Computed values

SiGe₃S₄Se₄ (space group P1, No. 1) | r2SCAN+D3(BJ) (remark: doubtful) | direction-averaged hole mass mh (harmonic mean) 2.258 mₑ
YInOSe2 (space group P4/nmm) | mTASK (remark: doubtful) | direction-averaged hole mass mh (harmonic mean) 0.680 mₑ
Li₂In₂STe₃ (space group C2, No. 5) | r2SCAN+D3(BJ)-ATM | direction-averaged hole mass mh (harmonic mean) 0.408 mₑ
Hg₃PbS₃Te (space group Pmn2₁, No. 31) | PBEsol | direction-averaged hole mass mh (harmonic mean) 0.568 mₑ | Voigt–Reuss–Hill shear modulus 8.51 GPa | polycrystalline Young's modulus (Hill) 23.34 GPa | Hill-averaged Poisson ratio 0.372 | polycrystalline longitudinal elastic wave velocity vl 2.294 km/s
Cd4S2SeTe (space group I-42m) | vdW-DF3-opt2 | direction-averaged hole mass mh (harmonic mean) 0.153 mₑ
CaAlGeH (space group P3m1, No. 156) | PBEsol (remark: doubtful: the gap is so narrow that the bands may be inverted) | direction-averaged hole mass mh (harmonic mean) 0.239 mₑ
NbVO₅ (space group P4/nmm, No. 129) | TASK | direction-averaged hole mass mh (harmonic mean) 2.176 mₑ
K₅AuBi₂ (space group R3̄m, No. 166) | r2SCAN (remark: doubtful) | direction-averaged hole mass mh (harmonic mean) 0.773 mₑ
AgIn₃Ga₂S₄Se₄ (space group P4̄, No. 81) | PBEsol (remark: doubtful: the gap is so narrow that the bands may be inverted) | direction-averaged hole mass mh (harmonic mean) 0.871 mₑ
Hg4Br3Cl3I2 (space group Fmm2) | r2SCAN+D3(BJ) (remark: doubtful) | direction-averaged hole mass mh (harmonic mean) 0.849 mₑ
HfZrGe₂O₈ (space group I4̄, No. 82) | PBEsol (remark: doubtful) | direction-averaged hole mass mh (harmonic mean) 1.420 mₑ
Ba2Ga4SeS3Te4 (space group Pm) | PBEsol | direction-averaged hole mass mh (harmonic mean) 0.591 mₑ | Voigt–Reuss–Hill shear modulus 15.87 GPa | polycrystalline Young's modulus (Hill) 40.14 GPa | ω_max(Γ) of the simulation cell 342.4 cm⁻¹ | formation energy referenced to the Cccm phases of BaGa₂Se₂Te₂ and BaGa₂S₂Te₂ -0.227 meV atom⁻¹ | Hill-averaged Poisson ratio 0.265
Pb₄Se₂STe (space group Cmmm, No. 65) | r2SCAN-L (remark: doubtful) | direction-averaged hole mass mh (harmonic mean) 0.158 mₑ
Lu2S2Te (space group Immm) | PBEsol | direction-averaged hole mass mh (harmonic mean) 0.292 mₑ | Voigt–Reuss–Hill shear modulus 28.15 GPa | polycrystalline Young's modulus (Hill) 71.34 GPa | Hill-averaged Poisson ratio 0.267 | polycrystalline longitudinal elastic wave velocity vl 3.659 km/s
Cs₂Mg₂SnTe₄ (space group C2/m, No. 12) | r2SCAN | direction-averaged hole mass mh (harmonic mean) 0.802 mₑ
CsNaI₂ (space group P4/nmm, No. 129) | r2SCAN+D4 | direction-averaged hole mass mh (harmonic mean) 0.934 mₑ
RbNaCdO2 (space group C2/m) | r2SCAN (remark: doubtful) | direction-averaged hole mass mh (harmonic mean) 1.213 mₑ
Na2LaYSe4 (space group P2/m) | r2SCAN+D3(BJ) | direction-averaged hole mass mh (harmonic mean) 0.684 mₑ
BiGaSO₆ (space group P312, No. 149) | r2SCAN+D3(BJ) | direction-averaged hole mass mh (harmonic mean) 0.606 mₑ
CaSnBr₄ (space group C2/m, No. 12) | rVV10 | direction-averaged hole mass mh (harmonic mean) 0.657 mₑ | Voigt–Reuss–Hill shear modulus 8.70 GPa | polycrystalline Young's modulus (Hill) 22.56 GPa | Hill-averaged Poisson ratio 0.297
Y₂ScInN₄ (space group Pmmm, No. 47) | PBEsol | direction-averaged hole mass mh (harmonic mean) 0.417 mₑ | Voigt–Reuss–Hill shear modulus 119.4 GPa | polycrystalline Young's modulus (Hill) 292.5 GPa | Hill-averaged Poisson ratio 0.224 | polycrystalline longitudinal elastic wave velocity vl 7.360 km/s
Ba₃O₂Se (space group P3̄m1, No. 164) | PBEsol | direction-averaged hole mass mh (harmonic mean) 0.742 mₑ | Voigt–Reuss–Hill shear modulus 28.12 GPa | polycrystalline Young's modulus (Hill) 72.96 GPa | elastic stiffness coefficient c11 91.43 GPa | elastic stiffness coefficient c12 46.52 GPa
LaAlF₆ (space group Fm3̄m, No. 225) | PBEsol (remark: doubtful) | direction-averaged hole mass mh (harmonic mean) 5.623 mₑ
AgScGeS₄ (space group I4̄, No. 82) | SOGGA (remark: doubtful: it relaxed to a cell whose proportions differ from the given one's by over 8%) | direction-averaged hole mass mh (harmonic mean) 1.849 mₑ